1. Sc4TaP5 [#71]: r2SCAN volume 18.0 Å^3/atom
2. BaSrCaLaTe4 [#10]: r2SCAN volume 36.6 Å^3/atom
3. Ca3Zn2Ge4 [#12]: r2SCAN volume 21.1 Å^3/atom
4. TiTaSb [I4/mmm]: PET-OMat-S (machine-learned potential) volume 19.7 Å^3/atom
5. Sr2MgAg [P4/mmm]: PBEsol volume 31.6 Å^3/atom
6. In2Al3GaTe5Se [Cm]: r2SCAN+D3(BJ) volume 31.8 Å^3/atom
7. LiSbSe2 [#141]: MS-B86bl volume 23.3 Å^3/atom
8. ZrOsAs [P-62m]: PBEsol volume 16.2 Å^3/atom